Simulation summary

1. WMo₂Se₄Te₂ in Cm, No. 8: TASK hole eff. mass (directional harmonic avg.) 0.935 m_0
2. AcHO₂ in P2₁/m, No. 11: DFT-PBEsol (remark: doubtful) hole eff. mass (directional harmonic avg.) 3.911 m_0